With WC, we obtain for Ti5Ni2PdSi8 (space group No. 6) (remark: doubtful: it includes the strain energy of another functional's geometry) a Ti5Pd3Si8–Ti5Ni3Si8 mixing energy (Pm endmembers as reference) of 24.6 meV/atom.
With PBEsol, we obtain for Ti5NiPd2Si8 (space group No. 6) a Ti5Pd3Si8–Ti5Ni3Si8 mixing energy (Pm endmembers as reference) of 10.47 meV/atom.